Relaxed structures from a DFT study of interstitial H near the interface of amorphous SiO2 on monolayer MoS2

They can include metastable forms and reference structures, such as a clean host or a free molecule. Learned potentials proposed many of the starting structures, and made any amorphous part.

A periodic cell (H17Mo32O172S64Si82, charge +1), relaxed in HSE06+D3(BJ):
367
Lattice="12.6898 10.9897 0 -12.6898 10.9897 0 0 0 22.2049" pbc="T T T"
S -0.813 2.818 1.525
S 2.355 2.822 1.529
S -5.573 5.559 1.532
S -2.395 5.563 1.531
S 0.773 5.569 1.529
S 3.941 5.559 1.528
S -7.161 8.313 1.535
S -3.984 8.32 1.531
S -0.824 8.309 1.535
S 5.531 8.312 1.523
S 8.71 8.321 1.528
S -11.921 11.061 1.538
S -8.753 11.063 1.533
S -5.58 11.062 1.528
S -2.403 11.056 1.525
S 0.766 11.063 1.529
S 3.938 11.066 1.521
S 7.114 11.063 1.522
S 10.291 11.055 1.526
S -7.16 13.807 1.528
S -3.986 13.804 1.526
S -0.815 13.811 1.523
S 2.354 13.818 1.526
S 5.532 13.811 1.525
S 8.706 13.804 1.526
S -5.573 16.546 1.529
S -2.394 16.555 1.531
S 0.774 16.564 1.533
S 3.941 16.555 1.534
S -0.822 19.3 1.541
S 2.36 8.314 1.552
S 2.365 19.304 1.569
Mo 0.772 1.904 3.068
Mo -3.982 4.643 3.064
Mo -0.813 4.652 3.062
Mo 2.357 4.651 3.07
Mo -5.564 7.395 3.061
Mo -2.406 7.395 3.068
Mo 0.765 7.396 3.071
Mo 3.947 7.388 3.063
Mo 7.126 7.395 3.053
Mo -3.994 10.142 3.063
Mo -0.818 10.144 3.067
Mo 8.696 10.143 3.061
Mo -10.334 10.156 3.081
Mo -7.164 10.151 3.069
Mo 2.356 10.156 3.067
Mo 5.525 10.151 3.058
Mo -8.747 12.896 3.065
Mo -5.573 12.893 3.066
Mo -2.401 12.89 3.062
Mo 0.772 12.895 3.062
Mo 3.943 12.897 3.057
Mo 7.117 12.892 3.063
Mo 10.289 12.889 3.064
Mo -7.163 15.637 3.065
Mo -3.982 15.634 3.062
Mo -0.814 15.644 3.063
Mo 2.357 15.642 3.072
Mo 5.528 15.637 3.067
Mo -2.406 18.386 3.07
Mo 0.764 18.386 3.08
Mo 3.948 18.378 3.077
Mo -0.818 21.133 3.073
S -0.813 2.828 4.585
S 2.358 2.819 4.606
S -5.568 5.562 4.599
S -2.403 5.56 4.599
S 0.766 5.566 4.608
S 3.946 5.563 4.605
S -7.147 8.306 4.589
S -3.991 8.312 4.603
S -0.82 8.312 4.607
S 2.359 8.316 4.6
S 5.54 8.306 4.575
S 8.694 8.312 4.6
S -11.925 11.068 4.614
S -8.747 11.077 4.606
S -5.575 11.063 4.605
S -2.413 11.053 4.587
S 0.768 11.067 4.605
S 3.941 11.076 4.593
S 7.111 11.062 4.599
S 10.274 11.053 4.59
S -7.159 13.809 4.604
S -3.982 13.804 4.604
S -0.811 13.817 4.583
S 2.358 13.805 4.602
S 5.529 13.805 4.601
S 8.706 13.802 4.604
S 3.946 16.547 4.612
S -5.569 16.554 4.596
S -2.405 16.55 4.6
S 0.765 16.552 4.613
S -0.824 19.302 4.614
S 2.358 19.305 4.614
H -7.752 8.866 6.731
H 4.915 8.879 6.683
O -1.517 1.374 7.102
O -1.53 12.359 7.099
H -0.862 6.677 7.192
H -0.829 17.672 7.221
O -8.05 9.548 7.339
O 4.632 9.581 7.277
H -1.905 11.548 7.447
H 10.803 11.555 7.46
O -1.687 3.962 7.679
H -2.452 8.318 7.718
O 9.697 9.102 7.733
O -1.685 14.946 7.685
H -2.452 19.288 7.697
O -1.623 6.638 7.776
O -2.985 9.126 7.774
O -1.607 17.622 7.781
O 0.659 2.734 7.914
O 0.651 13.698 7.923
Si -0.97 2.56 8.036
O 7.205 9.833 7.991
O -5.478 9.863 8.027
Si -0.979 13.539 8.037
Si 5.659 10.079 8.407
Si -7.026 10.088 8.453
Si -1.831 5.264 8.631
Si -1.819 16.25 8.638
Si -4.267 9.066 8.748
Si 8.427 9.06 8.724
O -7.395 11.635 8.721
O 5.31 11.627 8.701
O -9.569 13.14 8.879
O 3.114 13.101 8.88
O 8.022 7.55 9.134
O -4.686 7.551 9.122
Si 1.564 2.327 9.204
O -3.328 5.319 9.227
Si 1.562 13.303 9.211
O -3.313 16.306 9.237
O 5.517 14.1 9.45
O -6.044 5.366 9.495
Si -8.115 12.815 9.528
Si 4.582 12.799 9.51
O -7.154 14.1 9.474
O -6.028 16.364 9.506
O -1.271 2.224 9.612
O -1.294 13.196 9.612
O 0.945 0.904 9.748
O -0.68 5.143 9.761
Si -4.638 6.097 9.786
O 5.482 9.245 9.776
O -7.167 9.282 9.843
O 0.931 11.887 9.773
O -0.663 16.12 9.76
Si -4.619 17.089 9.802
O 8.753 9.82 10.109
O -3.943 9.797 10.156
O 4.1 5.113 10.295
Si -7.11 15.476 10.305
Si 5.56 15.469 10.294
O 4.088 16.11 10.275
Si -0.522 1.05 10.445
O 1.31 3.451 10.365
O 1.681 6.031 10.447
O 11.209 10.74 10.412
O 1.323 14.437 10.363
O -1.486 10.727 10.458
Si -0.54 12.038 10.453
O 1.689 17.031 10.453
Si 0.593 4.862 10.7
Si 0.611 15.852 10.703
O 3.702 7.617 10.76
O 3.744 18.613 10.775
Si 4.557 8.923 11.03
Si 9.709 10.687 11.036
Si 3.159 6.156 11.068
Si -8.112 8.937 11.079
Si -2.988 10.673 11.07
O 9.118 12.204 11.13
O -8.278 12.522 11.112
O 4.44 12.503 11.097
Si 3.171 17.159 11.069
O -3.565 12.193 11.179
O -9.185 10.113 11.343
O 3.491 10.11 11.296
O -4.56 6.054 11.405
O -4.534 17.038 11.421
O -6.77 15.325 11.892
O 5.874 15.306 11.885
O -0.216 1.443 11.987
O -2.128 5.965 12
O -0.233 12.439 12
O -2.096 16.947 12.008
Si 3.786 11.463 12.129
O -3.528 3.64 12.177
Si -8.916 11.482 12.158
O -3.504 14.633 12.216
O 0.19 4.994 12.284
O 5.538 8.764 12.313
O 0.21 15.963 12.287
Si -3.537 5.258 12.351
O -7.142 8.78 12.378
Si -4.052 13.128 12.405
O 7.008 13.106 12.446
Si 8.628 13.112 12.375
Si -3.507 16.262 12.38
O 0.759 10.055 12.532
O 9.744 10.072 12.54
O -5.668 13.109 12.48
O 0.773 21.037 12.521
O -2.969 10.062 12.588
O 3.117 5.907 12.68
O -10.299 12.097 12.704
O 2.399 12.099 12.661
O 3.138 16.907 12.679
O -0.186 7.608 12.782
O -0.137 18.577 12.764
Si -0.806 6.116 12.903
Si -11.833 11.63 12.889
Si 0.875 11.643 12.854
Si -0.771 17.102 12.91
Si -6.593 14.283 13.1
Si 6.067 14.251 13.084
O 4.792 11.042 13.328
O -7.862 11.094 13.335
Si 0.719 8.74 13.457
Si 5.83 9.806 13.517
O 7.337 10.341 13.534
Si 0.72 19.738 13.471
Si -6.892 9.825 13.588
O 2.213 8.175 13.701
O -5.351 10.298 13.698
O 9.114 12.312 13.716
O 4.672 13.712 13.728
O -7.996 13.789 13.741
O 2.231 19.179 13.705
Si -3.811 10.706 13.813
Si 8.893 10.693 13.782
O -3.57 12.314 13.759
O -3.825 5.559 13.903
O -3.78 16.57 13.931
Si 2.78 6.688 14.049
Si 2.795 17.697 14.043
O 0.429 0.855 14.421
O -1.288 5.976 14.448
O 0.483 11.87 14.412
O -5.774 14.888 14.372
O 6.855 14.871 14.365
O -1.245 16.956 14.456
O 1.609 5.984 14.942
O 4.141 6.812 14.921
O 5.577 9.05 14.907
O 0.124 9.283 14.903
O 1.624 16.977 14.926
O 4.154 17.794 14.931
O 0.089 20.247 14.887
Si -2.797 6.024 15.042
O -7.208 9.101 14.98
Si -2.744 17.025 15.077
O -3.189 10.141 15.233
O 9.394 10.074 15.168
Si 4.073 13.779 15.234
O 2.848 3.836 15.268
Si -8.59 13.845 15.25
O 2.893 14.847 15.257
O -3.368 7.496 15.438
Si 0.305 10.746 15.528
O -3.313 18.459 15.535
Si 0.309 21.703 15.569
O 3.464 12.36 15.736
Si 4.831 7.959 15.818
H -1.996 10.83 15.805
O -9.059 12.393 15.757
Si -7.881 7.94 15.866
Si 1.823 4.802 16.036
Si 6.777 14.594 15.957
Si -5.894 14.663 15.967
Si 1.844 15.796 16.008
O -2.794 5.039 16.309
Si -3.442 8.857 16.262
Si 9.269 8.901 16.264
O -1.151 11.182 16.289
O 5.221 14.265 16.272
O -7.462 14.424 16.268
O -2.73 15.994 16.321
O -10.994 10.695 16.386
O -5.073 13.328 16.442
O 7.659 13.304 16.402
O 0.558 14.875 16.434
O 0.534 3.921 16.509
O 11.827 11.178 16.531
O 3.683 8.742 16.656
O 1.414 10.88 16.654
O -5.343 4.856 16.824
O -9.031 8.626 16.767
O -5.278 15.885 16.838
O -6.735 7.391 16.894
O 5.916 7.388 16.891
Si -9.979 11.81 16.946
Si 2.651 11.879 17.042
O -4.821 9.134 17.056
O 7.86 9.12 17.06
O -2.142 8.875 17.203
O -2.173 19.919 17.267
O 2.455 5.429 17.393
O 2.416 16.404 17.399
Si -3.859 4.89 17.517
Si -3.795 15.899 17.532
O -3.091 12.07 17.635
O 9.657 12.084 17.581
O 1.908 2.006 17.682
O 1.998 13.135 17.809
Si 8.416 13.063 17.826
Si 0.653 14.052 17.841
Si 0.645 3.011 17.873
Si -6.012 8.411 17.944
Si 6.683 8.398 17.925
Si -1.546 11.798 17.862
Si 11.205 11.797 17.875
Si -4.326 13.101 17.865
O -9.031 11.044 17.999
O 3.604 11.046 18.019
Si 3.869 9.448 18.104
O -0.627 13.081 18.058
O -0.682 2.172 18.224
Si -8.837 9.445 18.15
O -3.691 3.509 18.326
O -3.659 14.499 18.337
O -3.568 6.134 18.477
O -7.236 9.321 18.529
O 5.456 9.329 18.5
O -3.499 17.117 18.512
O 0.017 8.41 18.662
Si -1.484 8.992 18.681
O -0.018 19.491 18.721
Si -1.533 20.068 18.74
H 6.882 11.74 18.819
H -5.969 11.89 18.834
O -1.321 10.615 18.915
Si 2.146 5.207 18.986
O 7.405 12.529 18.962
O -5.313 12.566 19.014
O 0.849 15.107 19.039
Si 2.047 16.234 18.986
O 1.028 4.021 19.077
O 2.746 8.808 19.062
O -9.966 8.883 19.149
O 11.274 10.676 19.05
O 7.421 7.811 19.232
O -5.248 7.863 19.251
H 3.943 4.03 19.62
O 1.568 6.553 19.635
Si -3.804 7.22 19.648
Si 1.35 8.144 19.581
H 3.766 14.953 19.639
O 1.531 17.603 19.613
Si 1.309 19.2 19.62
O -2.552 8.274 19.659
Si -3.804 18.217 19.661
O -2.579 19.286 19.711
O 3.493 4.854 19.8
O 3.34 15.787 19.838
O 0.948 8.784 20.996
O -3.845 6.584 21.113
O -3.887 17.567 21.122
O 0.927 19.772 21.069
H -4.631 6.146 21.445
H -4.696 17.152 21.427
H 1.553 8.694 21.741
H 1.572 19.692 21.78

A periodic cell (H17Mo32O172S64Si82, net moment 1 μB), relaxed in HSE06+D3(BJ):
367
Lattice="12.6898 10.9897 0 -12.6898 10.9897 0 0 0 22.2049" pbc="T T T"
S -0.752 2.773 1.54
S 2.417 2.781 1.546
S -5.513 5.512 1.549
S -2.335 5.519 1.545
S 0.837 5.526 1.549
S -7.098 8.267 1.548
S -3.921 8.273 1.546
S 8.767 8.274 1.548
S -11.86 11.017 1.549
S -8.69 11.019 1.545
S -5.516 11.016 1.544
S -2.339 11.008 1.541
S 4 11.017 1.548
S 7.172 11.015 1.546
S 10.349 11.009 1.541
S -7.097 13.765 1.547
S -3.924 13.758 1.543
S -0.752 13.762 1.539
S 2.417 13.769 1.545
S 5.593 13.764 1.546
S 8.766 13.757 1.543
S -2.336 16.509 1.544
S 0.836 16.515 1.546
S 4.003 5.518 1.555
S -0.76 8.263 1.556
S 2.429 8.266 1.585
S 5.591 8.267 1.553
S 0.831 11.015 1.551
S -5.514 16.502 1.552
S 4.004 16.507 1.55
S -0.762 19.253 1.553
S 2.427 19.257 1.578
Mo 0.833 1.859 3.082
Mo -3.921 4.597 3.08
Mo -0.753 4.607 3.078
Mo 2.418 4.606 3.092
Mo -5.503 7.349 3.076
Mo -2.345 7.349 3.085
Mo 0.827 7.35 3.094
Mo 4.011 7.343 3.096
Mo 7.186 7.35 3.08
Mo -10.272 10.11 3.091
Mo -7.102 10.105 3.082
Mo -3.931 10.096 3.079
Mo -0.756 10.097 3.086
Mo 2.418 10.11 3.095
Mo 5.588 10.105 3.086
Mo 8.758 10.096 3.081
Mo -5.511 12.846 3.083
Mo -2.339 12.843 3.078
Mo 0.834 12.849 3.082
Mo 7.179 12.846 3.083
Mo 10.35 12.843 3.079
Mo -8.686 12.851 3.079
Mo 4.004 12.852 3.079
Mo -7.101 15.591 3.089
Mo -3.921 15.587 3.081
Mo -0.753 15.597 3.075
Mo 2.418 15.595 3.089
Mo 5.589 15.591 3.086
Mo -2.345 18.339 3.085
Mo 0.827 18.34 3.09
Mo 4.01 18.333 3.09
Mo -0.756 21.087 3.084
S -0.751 2.781 4.599
S 2.419 2.77 4.623
S -5.505 5.517 4.617
S -2.342 5.514 4.614
S 0.825 5.517 4.629
S 4.007 5.513 4.632
S -7.086 8.262 4.604
S -3.931 8.265 4.618
S -0.761 8.266 4.627
S 2.419 8.27 4.629
S 5.604 8.263 4.61
S 8.761 8.265 4.62
S -11.863 11.021 4.626
S -8.687 11.032 4.616
S -5.514 11.016 4.62
S -2.352 11.007 4.604
S 0.826 11.023 4.628
S 4.003 11.033 4.619
S 7.177 11.018 4.622
S 10.339 11.006 4.604
S -7.098 13.758 4.623
S -3.92 13.757 4.62
S -0.751 13.772 4.598
S 2.419 13.762 4.622
S 5.592 13.76 4.622
S 8.769 13.758 4.62
S -5.504 16.506 4.619
S -2.341 16.504 4.614
S 0.826 16.508 4.625
S 4.007 16.504 4.628
S -0.76 19.256 4.625
S 2.419 19.26 4.624
H -7.79 8.835 6.752
H 4.882 8.837 6.76
O -1.589 1.388 7.113
O -1.572 12.38 7.107
H -0.854 6.715 7.229
H -0.85 17.705 7.234
O -8.08 9.558 7.314
O 4.596 9.56 7.324
H -1.917 11.563 7.472
H 10.773 11.555 7.478
O -1.716 3.974 7.67
H -2.486 8.319 7.699
O -3.021 9.127 7.739
O 9.66 9.121 7.744
O -1.713 14.966 7.673
H -2.492 19.305 7.708
O -1.646 6.652 7.766
O -1.642 17.643 7.773
O 0.619 2.725 7.9
O 0.625 13.723 7.905
Si -1.011 2.569 8.037
O 7.167 9.847 7.998
O -5.511 9.86 7.997
Si -1.004 13.562 8.037
Si -7.055 10.099 8.43
Si 5.627 10.095 8.439
Si -1.853 5.277 8.624
Si -1.85 16.268 8.629
Si -4.293 9.081 8.73
Si 8.39 9.081 8.737
O 5.269 11.646 8.702
O -7.419 11.65 8.687
O -9.606 13.128 8.854
O 3.089 13.137 8.859
O -4.701 7.567 9.12
O 7.992 7.57 9.149
Si 1.53 2.329 9.191
O -3.349 5.334 9.216
Si 1.535 13.323 9.196
O -3.346 16.326 9.222
O -7.205 14.123 9.44
O -6.059 5.387 9.486
Si -8.145 12.823 9.502
Si 4.546 12.825 9.512
O 5.497 14.117 9.453
O -6.054 16.374 9.489
O -1.304 2.242 9.615
O -1.303 13.228 9.612
O 0.905 0.913 9.746
O -0.694 5.153 9.74
O 0.91 11.905 9.746
O -0.692 16.142 9.747
Si -4.653 6.115 9.789
O -7.202 9.295 9.818
O 5.483 9.289 9.826
Si -4.649 17.1 9.802
O -3.966 9.835 10.117
O 8.714 9.856 10.112
O 1.292 3.464 10.34
O 4.071 5.156 10.254
O 1.293 14.454 10.348
Si -7.151 15.494 10.281
Si 5.544 15.492 10.288
O 4.069 16.129 10.263
O 1.657 6.049 10.429
O -1.511 10.75 10.412
O 11.172 10.757 10.421
Si -0.556 12.053 10.446
O 1.66 17.04 10.429
Si -0.558 1.067 10.45
Si 0.578 4.875 10.686
O 3.672 7.654 10.737
Si 0.58 15.867 10.692
O 3.689 18.633 10.722
Si 3.136 6.19 11.049
Si -8.161 8.949 11.045
Si -3.008 10.7 11.045
Si 9.672 10.712 11.047
Si 3.14 17.176 11.048
Si 4.521 8.955 11.055
O -3.585 12.222 11.139
O 9.101 12.236 11.143
O -8.299 12.528 11.085
O 4.382 12.538 11.096
O -9.23 10.133 11.296
O 3.457 10.143 11.3
O -4.568 6.067 11.405
O -4.565 17.038 11.418
O -6.832 15.338 11.868
O 5.87 15.349 11.876
O -0.249 1.463 11.989
O -2.132 5.976 11.987
O -0.255 12.446 11.987
O -2.126 16.966 11.998
Si -8.949 11.49 12.129
Si 3.733 11.498 12.138
O -3.538 3.667 12.208
O -3.521 14.644 12.203
O 0.176 4.992 12.267
O -7.208 8.771 12.346
O 0.182 15.987 12.274
Si -3.542 5.29 12.368
O 5.473 8.779 12.357
O -5.692 13.141 12.434
Si -4.073 13.132 12.386
O 6.989 13.144 12.441
Si 8.608 13.142 12.391
Si -3.53 16.265 12.375
O -2.98 10.083 12.546
O 0.742 10.062 12.517
O 9.692 10.09 12.547
O 0.745 21.057 12.513
O 3.11 5.939 12.657
O -10.329 12.121 12.668
O 2.351 12.123 12.678
O 3.111 16.933 12.657
O -0.176 7.606 12.752
O -0.169 18.601 12.752
Si -0.808 6.128 12.892
Si -11.856 11.649 12.881
Si 0.825 11.645 12.884
Si -0.801 17.124 12.9
Si -6.622 14.295 13.073
Si 6.068 14.304 13.082
O -7.92 11.079 13.312
O 4.762 11.089 13.322
Si 0.686 8.759 13.466
Si -6.907 9.832 13.536
Si 5.771 9.839 13.548
O -5.39 10.346 13.541
Si 0.694 19.755 13.463
O 7.289 10.352 13.56
O 2.193 8.194 13.698
O -3.608 12.317 13.726
O 9.074 12.325 13.73
O -8.009 13.767 13.725
O 4.673 13.789 13.728
O 2.202 19.192 13.692
Si -3.835 10.7 13.79
Si 8.845 10.707 13.795
O -3.818 5.621 13.913
O -3.801 16.581 13.924
Si 2.768 6.715 14.033
Si 2.772 17.712 14.032
O -5.814 14.927 14.335
O 6.881 14.922 14.35
O 0.427 0.874 14.417
O -1.281 5.976 14.436
O 0.408 11.858 14.418
O -1.269 16.98 14.446
O 1.605 5.976 14.909
O 4.132 6.828 14.907
O -7.172 9.1 14.937
O 5.499 9.108 14.948
O 0.06 9.272 14.883
O 1.607 16.983 14.914
O 4.139 17.818 14.902
O 0.073 20.268 14.882
Si -2.777 6.045 15.066
Si -2.767 17.036 15.072
O 2.829 3.819 15.229
O -3.328 10.081 15.173
O 9.361 10.086 15.174
Si -8.6 13.839 15.236
Si 4.086 13.849 15.24
O 2.833 14.827 15.25
O -3.33 7.481 15.542
O -3.34 18.473 15.525
Si 0.288 10.727 15.566
Si 0.292 21.723 15.565
Si -7.875 7.961 15.829
Si 4.805 7.96 15.838
O -9.066 12.393 15.769
O 3.613 12.4 15.756
Si -5.91 14.69 15.934
Si 6.782 14.682 15.949
Si 1.813 4.792 15.998
Si 1.812 15.803 16.008
O -7.479 14.445 16.244
O -2.767 5.001 16.295
Si -3.438 8.91 16.273
Si 9.249 8.907 16.266
O 5.213 14.433 16.254
O -2.747 16.009 16.315
O -11.022 10.718 16.401
O 1.674 10.706 16.383
O -5.081 13.364 16.387
O 7.617 13.359 16.403
O 0.529 3.904 16.474
O -0.886 11.193 16.525
O 11.793 11.196 16.507
O 0.523 14.922 16.483
O -9.023 8.673 16.716
O 3.656 8.663 16.731
O -5.306 4.922 16.82
O -5.299 15.919 16.799
O -6.757 7.392 16.871
O 5.928 7.395 16.876
Si 2.693 11.818 16.946
Si -9.989 11.819 16.96
H -0.434 6.547 17.081
O -4.835 9.131 17.087
O 7.854 9.13 17.083
O -2.18 8.947 17.264
O -2.177 19.919 17.252
O 2.455 5.412 17.354
O 2.443 16.43 17.366
Si -3.822 4.913 17.517
O -3.063 12.127 17.532
Si -3.825 15.906 17.516
O 9.63 12.116 17.561
O 1.905 2.021 17.697
O 1.884 13.004 17.676
Si -4.311 13.095 17.798
Si 8.388 13.095 17.815
Si 0.634 3.023 17.856
Si -6.018 8.39 17.935
Si 6.67 8.397 17.935
Si -1.521 11.83 17.854
Si 11.177 11.816 17.854
Si 0.627 14.02 17.852
O -9.051 11.041 18.013
O 3.637 11.05 18.001
Si -8.837 9.441 18.13
Si 3.851 9.451 18.133
O -0.693 2.181 18.208
O -0.708 13.19 18.202
O -3.708 3.528 18.334
O -3.723 14.516 18.327
O -3.496 6.139 18.486
O -7.248 9.296 18.531
O 5.442 9.311 18.526
O -3.516 17.126 18.496
Si -1.556 9.116 18.743
H -5.89 11.786 18.733
O -0.032 19.505 18.731
Si -1.547 20.079 18.728
O -0.031 8.572 18.756
H 6.807 11.796 18.761
Si 2.1 5.253 18.942
O -5.315 12.527 18.926
O 7.381 12.54 18.947
O 0.993 4.057 19.048
O -1.474 10.719 19.041
O 11.246 10.691 19.027
Si 2.108 16.238 18.955
O -9.973 8.848 19.108
O 2.72 8.873 19.126
O 1.006 15.036 19.053
O -5.278 7.789 19.238
O 7.407 7.803 19.242
O 1.492 6.606 19.539
H 3.974 15.147 19.529
H 3.951 4.162 19.561
Si -3.802 7.223 19.646
Si 1.309 8.205 19.606
O 1.501 17.577 19.582
Si 1.306 19.177 19.6
O -2.596 8.317 19.708
Si -3.811 18.218 19.65
O -2.594 19.299 19.701
O 3.435 4.932 19.795
O 3.454 15.907 19.786
O -3.86 6.568 21.111
O 0.977 8.729 21.089
O -3.87 17.57 21.118
O 0.965 19.741 21.067
H -4.64 6.085 21.386
H -4.652 17.094 21.398
H 1.648 8.62 21.771
H 1.63 19.646 21.756
